Calculated properties

We ran DFT-r2SCAN on monoclinic Zn₄BiVO₈ (C2/m) and found that its highest spin magnetic moment among all atomic sites is 0.820 μB. We ran PBE+U on Cu2MnInF7 (Imma) and found that its highest spin magnetic moment among all atomic sites is 4.660 μB.